Relaxed structures from a DFT study of Ge on Sb's site at the Sb core of the 30° Shockley partial in GaSb (F-43m)

They can include metastable forms and reference structures, such as a clean host or a free molecule. Learned potentials proposed many of the starting structures, and made any amorphous part.

The defect in the dipole's cell (Ga288GeSb287, charge -1), relaxed in r2SCAN:
576
Lattice="23.1983 -21.2788 1.0439 21.9976 21.2788 -0.9209 0 0 17.3492" pbc="T T T"
Sb 13.515 10.178 -0.388
Ga 31.076 11.076 -0.313
Sb 18.601 6.634 -0.197
Sb 26.128 6.624 -0.164
Ga 21.111 7.51 -0.163
Ga 28.623 7.508 -0.222
Sb 21.086 10.165 -0.176
Sb 28.594 10.159 -0.226
Ga 23.592 11.047 -0.171
Ga 16.04 11.052 -0.249
Sb 16.07 13.717 -0.22
Ga 26.096 14.592 -0.163
Sb 23.705 3.083 -0.078
Ga 18.661 3.979 -0.125
Ga 26.198 3.972 -0.106
Sb 23.596 13.703 -0.133
Ga 18.594 14.595 -0.144
Sb 26.128 17.245 -0.086
Sb 18.661 17.254 -0.056
Ga 21.185 18.153 -0.028
Ga 16.437 0.44 0.069
Ga 23.823 0.43 0.052
Sb 13.996 -0.476 0.185
Ga 14.021 -3.135 0.304
Ga 29.063 -3.095 0.264
Sb 31.692 -7.503 0.433
Sb 34.227 -3.876 0.433
Ga 11.611 -6.801 0.506
Ga 34.21 -6.562 0.535
Sb 11.616 -4.195 0.536
Sb 9.083 -7.574 0.642
Ga 6.616 -3.121 0.776
Ga 36.775 -3.035 0.929
Sb 6.678 -0.453 0.954
Ga 4.243 0.469 1.05
Sb 44.602 -0.459 1.18
Ga 42.127 0.445 1.245
Sb 4.579 3.114 1.307
Sb 36.936 -0.389 1.405
Ga 7.14 3.97 1.389
Sb 7.185 6.637 1.483
Ga 37.318 4.057 1.621
Sb 37.355 6.696 1.657
Ga 9.719 7.497 1.692
Sb 12.341 3 1.83
Sb 34.832 3.222 1.825
Ga 32.361 7.569 1.798
Sb 32.342 10.207 1.826
Ga 12.255 11.097 1.753
Ga 14.836 3.954 1.946
Sb 14.803 6.62 1.861
Sb 29.887 6.637 1.936
Sb 17.308 10.171 1.934
Ge 10.373 -0.688 2.01
Ga 29.946 3.982 2.005
Sb 22.372 6.624 2.015
Ga 17.319 7.509 1.955
Ga 24.874 7.507 2.006
Sb 24.845 10.161 1.994
Ga 27.344 11.047 1.95
Ga 19.824 11.05 1.989
Sb 19.841 13.709 2.028
Sb 27.342 13.697 1.983
Ga 22.353 14.596 2.046
Sb 32.519 -0.434 2.131
Sb 19.937 3.089 2.067
Sb 27.461 3.089 2.066
Ga 22.438 3.97 2.078
Sb 22.407 17.253 2.134
Ga 24.916 18.15 2.111
Sb 25.128 -0.455 2.211
Ga 20.088 0.44 2.245
Ga 27.619 0.435 2.168
Ga 22.772 -17.269 2.348
Sb 17.604 -0.451 2.293
Ga 12.554 0.352 2.256
Sb 20.266 -18.168 2.381
Sb 22.836 -14.613 2.429
Ga 25.349 -13.729 2.442
Ga 22.829 -6.642 2.441
Sb 22.767 -3.988 2.371
Ga 17.743 -3.104 2.398
Ga 25.269 -3.107 2.375
Ga 17.85 -13.707 2.494
Sb 17.853 -11.058 2.52
Sb 25.37 -11.069 2.473
Ga 20.352 -10.176 2.473
Ga 27.886 -10.189 2.52
Sb 20.327 -7.524 2.457
Sb 27.877 -7.529 2.493
Ga 15.31 -6.652 2.537
Sb 15.262 -4.001 2.484
Sb 30.351 -3.978 2.477
Ga 32.861 -3.052 2.529
Ga 30.392 -6.638 2.575
Ga 10.335 -3.081 2.588
Sb 32.942 -11.099 2.685
Ga 12.849 -10.213 2.662
Sb 12.832 -7.573 2.694
Sb 35.477 -7.501 2.739
Ga 34.81 0.709 2.66
Ga 7.835 -6.686 2.824
Sb 7.877 -4.049 2.88
Ga 8.31 0.37 2.94
Ga 38.01 -6.653 2.982
Sb 38.066 -3.991 3.07
Ga 40.616 -3.127 3.166
Sb 3.059 -0.46 3.217
Ga 0.587 0.452 3.285
Sb 40.892 -0.471 3.399
Ga 38.425 0.395 3.502
Sb 8.445 3.021 3.532
Sb 38.54 3.087 3.733
Ga 36.112 7.563 3.846
Ga 10.988 3.881 3.907
Sb 10.997 6.572 3.893
Sb 13.517 10.179 3.95
Ga 33.626 4.174 3.985
Sb 33.59 6.78 3.979
Ga 13.513 7.498 4.002
Ga 31.094 11.063 4.02
Sb 18.594 6.626 4.14
Ga 28.634 7.521 4.111
Sb 28.599 10.171 4.108
Ga 16.039 11.061 4.09
Sb 16.061 13.728 4.123
Sb 16.14 3.083 4.157
Sb 31.208 3.093 4.157
Ga 18.653 3.969 4.214
Ga 26.201 3.971 4.229
Sb 26.14 6.626 4.17
Ga 21.105 7.507 4.175
Sb 21.086 10.164 4.159
Ga 23.594 11.051 4.165
Sb 23.608 13.709 4.201
Ga 18.585 14.597 4.2
Ga 26.113 14.6 4.169
Sb 26.171 17.258 4.246
Ga 31.275 0.412 4.31
Sb 23.71 3.086 4.256
Sb 18.642 17.255 4.296
Ga 21.163 18.151 4.317
Sb 21.39 -0.451 4.398
Sb 28.804 -0.454 4.392
Ga 16.264 0.436 4.424
Ga 23.875 0.435 4.374
Sb 24.005 -18.163 4.51
Ga 26.531 -17.268 4.525
Ga 21.504 -3.104 4.53
Sb 13.763 -0.477 4.516
Ga 19.024 -17.272 4.57
Sb 19.085 -14.614 4.643
Sb 26.6 -14.609 4.614
Ga 21.586 -13.726 4.607
Sb 21.6 -11.068 4.639
Ga 24.107 -10.185 4.638
Sb 24.088 -7.528 4.619
Ga 26.598 -6.651 4.647
Ga 19.074 -6.644 4.627
Sb 19.014 -3.992 4.562
Sb 26.541 -3.996 4.567
Ga 13.991 -3.119 4.65
Ga 29.048 -3.099 4.608
Ga 29.126 -13.73 4.68
Sb 29.158 -11.064 4.703
Ga 16.605 -10.178 4.7
Sb 16.58 -7.531 4.69
Sb 14.119 -11.083 4.795
Ga 31.683 -10.179 4.826
Sb 31.698 -7.501 4.769
Ga 11.542 -6.623 4.839
Sb 11.496 -3.956 4.821
Sb 34.246 -3.878 4.767
Ga 34.219 -6.564 4.868
Sb 9.073 -7.569 4.974
Ga 6.684 -3.126 5.085
Ga 36.817 -3.079 5.244
Sb 6.961 -0.462 5.153
Ga 34.9 0.702 5.174
Ga 4.454 0.445 5.322
Sb 44.515 -0.459 5.552
Ga 42.038 0.447 5.633
Sb 4.607 3.106 5.63
Sb 37.184 -0.46 5.688
Ga 7.155 3.968 5.681
Sb 7.196 6.636 5.802
Ga 37.345 4.062 5.918
Sb 37.364 6.699 5.992
Ga 9.726 7.497 6.02
Sb 34.875 3.2 6.074
Ga 12.256 11.099 6.089
Sb 12.315 3.019 6.18
Sb 14.796 6.615 6.204
Ga 32.353 7.579 6.182
Sb 32.339 10.215 6.184
Ga 14.837 3.945 6.291
Ga 29.936 3.986 6.304
Sb 22.374 6.624 6.349
Sb 29.88 6.642 6.275
Ga 17.316 7.504 6.293
Ga 24.875 7.504 6.337
Sb 17.308 10.167 6.267
Sb 24.842 10.157 6.329
Ga 19.825 11.046 6.325
Ga 27.341 11.036 6.289
Sb 27.33 13.685 6.327
Sb 32.746 -0.376 6.411
Sb 19.941 3.089 6.401
Sb 27.454 3.089 6.406
Ga 22.441 3.97 6.413
Sb 19.847 13.705 6.36
Ga 22.359 14.595 6.377
Ga 24.928 18.157 6.43
Ga 20.111 0.439 6.538
Sb 22.418 17.253 6.459
Sb 17.631 -0.456 6.555
Sb 25.093 -0.458 6.578
Ga 27.57 0.435 6.551
Sb 20.251 -18.166 6.725
Ga 22.761 -17.268 6.69
Sb 22.764 -3.99 6.714
Ga 17.749 -3.108 6.72
Ga 25.264 -3.109 6.716
Sb 22.83 -14.611 6.769
Ga 17.857 -13.704 6.827
Ga 25.342 -13.72 6.78
Sb 25.371 -11.062 6.81
Ga 20.353 -10.176 6.814
Sb 20.325 -7.523 6.801
Sb 27.887 -7.518 6.83
Ga 22.826 -6.643 6.783
Sb 15.269 -4.011 6.798
Sb 30.375 -3.956 6.808
Ga 12.572 0.41 6.751
Sb 17.855 -11.055 6.861
Ga 27.889 -10.18 6.859
Sb 12.832 -7.572 6.95
Ga 15.317 -6.662 6.861
Ga 30.406 -6.622 6.908
Ga 32.89 -3.013 6.851
Sb 32.944 -11.1 7.021
Ga 12.848 -10.212 6.96
Sb 35.472 -7.499 7.081
Ga 10.318 -3.26 7.124
Ga 7.823 -6.715 7.167
Sb 7.822 -4.077 7.25
Ga 38.002 -6.649 7.333
Sb 38.046 -3.984 7.438
Ga 40.591 -3.115 7.518
Sb 3.125 -0.451 7.467
Ga 7.937 0.466 7.472
Ga 0.646 0.452 7.557
Sb 10.293 -0.669 7.749
Sb 40.77 -0.451 7.796
Ga 38.283 0.484 7.942
Sb 8.396 3.08 7.884
Sb 38.512 3.143 8.085
Sb 10.984 6.576 8.234
Ga 36.109 7.571 8.18
Ga 10.979 3.886 8.269
Ga 33.641 4.011 8.296
Sb 33.625 6.668 8.304
Ga 13.507 7.499 8.342
Sb 13.516 10.179 8.286
Sb 28.593 10.157 8.447
Ga 16.042 11.053 8.425
Ga 31.075 11.071 8.361
Sb 16.164 3.084 8.495
Sb 31.174 3.122 8.483
Ga 18.665 3.981 8.548
Sb 18.603 6.635 8.477
Sb 26.128 6.624 8.51
Ga 21.113 7.511 8.512
Ga 28.623 7.506 8.452
Sb 21.086 10.166 8.498
Ga 23.593 11.047 8.503
Sb 16.071 13.718 8.455
Sb 23.595 13.703 8.541
Ga 18.595 14.596 8.53
Ga 26.096 14.59 8.509
Ga 31.403 0.479 8.554
Sb 23.704 3.083 8.596
Ga 26.197 3.971 8.569
Sb 26.126 17.245 8.587
Sb 18.662 17.254 8.618
Ga 21.187 18.153 8.646
Sb 21.331 -0.452 8.748
Sb 28.91 -0.445 8.689
Ga 16.455 0.445 8.735
Ga 23.821 0.43 8.727
Sb 24.017 -18.164 8.837
Ga 26.541 -17.269 8.847
Sb 14.012 -0.482 8.827
Ga 19.021 -17.268 8.915
Sb 26.605 -14.611 8.941
Ga 21.583 -13.725 8.947
Sb 18.998 -3.988 8.902
Sb 26.553 -3.986 8.902
Ga 21.491 -3.104 8.869
Ga 29.063 -3.095 8.939
Sb 19.081 -14.611 8.984
Ga 29.133 -13.741 9.008
Sb 21.604 -11.067 8.977
Sb 29.16 -11.071 9.037
Ga 16.593 -10.183 9.039
Ga 24.11 -10.182 8.977
Sb 16.564 -7.532 9.031
Sb 24.096 -7.525 8.956
Ga 19.058 -6.642 8.967
Ga 26.607 -6.643 8.982
Ga 14.037 -3.145 8.98
Sb 14.094 -11.059 9.131
Sb 31.692 -7.503 9.108
Sb 34.227 -3.876 9.108
Ga 31.682 -10.182 9.161
Ga 11.612 -6.822 9.175
Ga 34.21 -6.563 9.209
Sb 11.626 -4.21 9.18
Sb 9.08 -7.577 9.312
Ga 6.616 -3.131 9.441
Ga 36.774 -3.035 9.603
Sb 6.659 -0.453 9.598
Ga 4.222 0.474 9.716
Sb 44.606 -0.459 9.851
Ga 42.129 0.444 9.918
Sb 4.572 3.117 9.979
Ga 7.13 3.982 10.048
Sb 36.936 -0.39 10.08
Sb 7.182 6.646 10.153
Ga 37.318 4.058 10.296
Sb 37.354 6.697 10.332
Ga 9.719 7.495 10.366
Ga 12.256 11.096 10.428
Sb 12.357 3.04 10.508
Sb 34.832 3.222 10.499
Sb 14.809 6.632 10.537
Ga 32.361 7.568 10.473
Sb 32.341 10.207 10.501
Ga 14.862 3.971 10.624
Sb 29.887 6.637 10.611
Ga 17.326 7.515 10.631
Sb 17.31 10.175 10.609
Ga 27.342 11.039 10.625
Sb 10.368 -0.675 10.676
Sb 19.937 3.09 10.742
Sb 27.461 3.089 10.74
Ga 29.946 3.981 10.679
Sb 22.372 6.624 10.69
Ga 24.874 7.504 10.68
Sb 24.843 10.158 10.669
Ga 19.827 11.052 10.664
Sb 19.842 13.711 10.703
Sb 27.334 13.69 10.659
Ga 22.353 14.596 10.721
Sb 32.519 -0.434 10.806
Ga 27.619 0.435 10.842
Ga 22.438 3.969 10.752
Sb 22.407 17.253 10.809
Ga 24.916 18.15 10.786
Sb 25.127 -0.455 10.886
Ga 12.737 0.432 10.947
Ga 20.087 0.44 10.92
Ga 22.772 -17.269 11.022
Sb 22.767 -3.987 11.046
Ga 25.269 -3.107 11.049
Sb 17.6 -0.45 10.97
Sb 20.267 -18.168 11.055
Sb 22.836 -14.613 11.104
Ga 25.349 -13.729 11.115
Sb 25.37 -11.069 11.147
Ga 20.352 -10.177 11.148
Sb 20.328 -7.524 11.131
Ga 22.829 -6.642 11.115
Ga 17.749 -3.103 11.072
Ga 17.85 -13.708 11.169
Sb 17.853 -11.058 11.195
Ga 27.886 -10.189 11.194
Sb 27.877 -7.529 11.168
Ga 15.313 -6.658 11.212
Sb 15.268 -4.005 11.161
Sb 30.351 -3.978 11.152
Ga 32.861 -3.052 11.204
Ga 12.849 -10.213 11.336
Ga 30.392 -6.639 11.25
Ga 10.343 -3.263 11.293
Ga 34.81 0.708 11.334
Sb 32.942 -11.1 11.36
Sb 12.832 -7.572 11.372
Sb 35.477 -7.501 11.414
Ga 7.83 -6.71 11.501
Sb 7.845 -4.069 11.559
Ga 38.01 -6.654 11.656
Sb 38.066 -3.992 11.745
Ga 8.112 0.446 11.667
Ga 40.617 -3.127 11.841
Sb 3.059 -0.46 11.893
Ga 0.586 0.452 11.959
Sb 40.893 -0.472 12.073
Ga 38.426 0.395 12.176
Sb 8.435 3.064 12.206
Sb 38.541 3.087 12.407
Ga 36.112 7.563 12.521
Ga 11.002 3.875 12.608
Sb 10.994 6.569 12.569
Sb 13.516 10.178 12.625
Ga 33.626 4.173 12.66
Sb 33.589 6.781 12.654
Ga 13.513 7.497 12.681
Ga 31.095 11.061 12.696
Sb 16.144 3.086 12.839
Sb 31.208 3.093 12.832
Sb 18.595 6.627 12.816
Sb 26.14 6.625 12.845
Ga 28.634 7.52 12.786
Sb 21.086 10.164 12.835
Sb 28.599 10.17 12.784
Ga 23.594 11.049 12.841
Ga 16.038 11.06 12.765
Sb 16.06 13.727 12.798
Ga 26.112 14.596 12.847
Sb 23.71 3.086 12.931
Ga 18.658 3.97 12.891
Ga 26.201 3.97 12.904
Ga 21.107 7.507 12.851
Sb 23.606 13.707 12.877
Ga 18.585 14.596 12.875
Sb 26.164 17.254 12.923
Ga 23.873 0.435 13.048
Ga 31.275 0.411 12.985
Sb 18.642 17.255 12.97
Ga 21.163 18.151 12.992
Sb 21.388 -0.451 13.074
Sb 28.804 -0.454 13.066
Ga 16.276 0.439 13.111
Sb 24.003 -18.163 13.185
Ga 19.025 -17.273 13.244
Ga 26.527 -17.266 13.201
Sb 19.015 -3.992 13.238
Sb 26.541 -3.996 13.242
Ga 21.505 -3.104 13.205
Sb 13.772 -0.473 13.242
Sb 19.085 -14.615 13.318
Sb 26.598 -14.608 13.288
Ga 21.586 -13.726 13.281
Sb 21.6 -11.068 13.314
Ga 24.107 -10.185 13.313
Sb 24.088 -7.529 13.294
Ga 26.598 -6.652 13.321
Ga 19.074 -6.644 13.302
Ga 14.003 -3.121 13.324
Ga 29.047 -3.099 13.283
Ga 29.124 -13.73 13.356
Sb 29.158 -11.064 13.378
Ga 16.605 -10.179 13.375
Sb 16.581 -7.532 13.366
Sb 31.698 -7.502 13.444
Sb 34.246 -3.879 13.442
Sb 14.118 -11.082 13.471
Ga 31.683 -10.18 13.501
Ga 11.547 -6.636 13.527
Ga 34.219 -6.565 13.543
Sb 11.514 -3.967 13.552
Sb 9.074 -7.571 13.654
Ga 6.678 -3.143 13.781
Ga 34.899 0.702 13.847
Ga 36.817 -3.079 13.919
Sb 6.929 -0.479 13.89
Ga 4.43 0.445 14.013
Sb 44.516 -0.459 14.227
Ga 42.038 0.447 14.308
Sb 4.6 3.106 14.307
Sb 37.184 -0.46 14.362
Ga 7.145 3.973 14.376
Sb 7.194 6.64 14.48
Ga 37.345 4.062 14.592
Sb 34.875 3.2 14.748
Sb 37.364 6.699 14.666
Ga 9.725 7.496 14.7
Ga 12.255 11.098 14.765
Sb 12.311 3.007 14.873
Sb 14.793 6.612 14.881
Ga 32.353 7.58 14.857
Sb 17.306 10.165 14.943
Sb 32.34 10.215 14.861
Ga 14.833 3.941 14.972
Ga 29.936 3.987 14.978
Sb 22.375 6.624 15.025
Sb 29.88 6.642 14.951
Ga 17.314 7.502 14.968
Ga 24.876 7.504 15.013
Sb 24.842 10.157 15.005
Ga 19.824 11.045 15
Ga 27.341 11.038 14.965
Sb 19.846 13.704 15.035
Sb 27.332 13.687 15.005
Sb 32.746 -0.376 15.086
Sb 19.942 3.089 15.078
Sb 27.454 3.089 15.081
Ga 22.442 3.97 15.089
Ga 22.357 14.595 15.054
Sb 22.416 17.252 15.135
Ga 24.926 18.157 15.111
Sb 17.632 -0.456 15.243
Ga 20.112 0.439 15.216
Ga 27.57 0.435 15.225
Sb 25.093 -0.458 15.253
Sb 20.251 -18.166 15.399
Ga 22.761 -17.268 15.367
Sb 22.83 -14.611 15.444
Sb 22.764 -3.989 15.389
Ga 17.749 -3.108 15.395
Ga 25.264 -3.109 15.39
Ga 17.857 -13.704 15.501
Ga 25.343 -13.721 15.457
Sb 17.855 -11.055 15.536
Sb 25.371 -11.062 15.485
Ga 20.353 -10.176 15.488
Ga 27.889 -10.181 15.536
Sb 20.325 -7.523 15.476
Sb 27.887 -7.519 15.505
Ga 15.318 -6.659 15.536
Ga 22.826 -6.643 15.457
Sb 15.27 -4.009 15.481
Sb 30.375 -3.956 15.482
Ga 32.89 -3.013 15.526
Ga 12.526 0.395 15.476
Ga 12.849 -10.213 15.638
Sb 12.836 -7.575 15.638
Ga 30.406 -6.623 15.583
Sb 32.943 -11.101 15.696
Sb 35.472 -7.5 15.756
Ga 7.825 -6.712 15.848
Ga 10.315 -3.217 15.84
Sb 7.83 -4.076 15.939
Ga 38.002 -6.649 16.008
Sb 38.046 -3.985 16.113
Ga 40.591 -3.115 16.193
Sb 3.118 -0.452 16.159
Ga 0.643 0.452 16.237
Ga 7.964 0.452 16.183
Sb 40.77 -0.451 16.47
Sb 10.294 -0.664 16.576
Ga 38.283 0.484 16.616
Sb 8.394 3.075 16.564
Sb 38.512 3.143 16.759
Sb 10.982 6.574 16.91
Ga 36.11 7.569 16.855
Ga 10.974 3.885 16.96
Ga 33.641 4.011 16.971
Sb 33.625 6.668 16.979
Ga 13.504 7.498 17.019
Ga 31.403 0.479 17.229
Sb 16.161 3.08 17.174
Sb 31.174 3.122 17.158
Sb 21.334 -0.452 17.424
Sb 28.91 -0.445 17.364
Sb 24.017 -18.164 17.514
Ga 26.541 -17.27 17.53
Ga 21.49 -3.104 17.544
Ga 19.021 -17.268 17.59
Sb 26.605 -14.612 17.617
Ga 21.583 -13.724 17.622
Sb 24.096 -7.525 17.631
Ga 19.058 -6.642 17.642
Sb 18.997 -3.988 17.579
Sb 26.553 -3.986 17.577
Sb 19.081 -14.61 17.659
Ga 29.134 -13.743 17.69
Sb 21.604 -11.067 17.652
Sb 29.16 -11.073 17.714
Ga 16.593 -10.181 17.714
Ga 24.11 -10.182 17.652
Sb 16.563 -7.531 17.707
Ga 26.607 -6.644 17.657
Sb 14.095 -11.061 17.807
Ga 31.682 -10.182 17.837
